When a (11-20)-oriented surface of tantalum hemicarbide (space group P-31m, no. 162) (10.7 Å thick layer) is calculated with GGA-PBEsol, the surface energy is 3.94 J/m². When Te substituting for P in In4NP2As (space group Pmm2) (1 in 8) is calculated with SCAN+rVV10, the DOS within ~0.4 eV of EF is 0.105 states/eV per atom. We ran LDA on RuCoGaGe (space group F-43m, no. 216) and found that its DOS within ~0.2 eV of EF is 0.468 states/eV per atom and its average band velocity magnitude at EF is 2.703 10⁵ m/s. We ran r²SCAN on Si substituting for Sb in KBaSb (space group F-43m) (1 in 8) and found that its net magnetic moment of the simulation cell (spin only) is 1 μB.